Simulation summary

Li₃RhNp₂Se₆ [C2/m]; HSE; calculated E_g 1.0 eV
Cs₃Ga₄Al₅ [I4̄m2]; HSE; calculated E_g 0.3 eV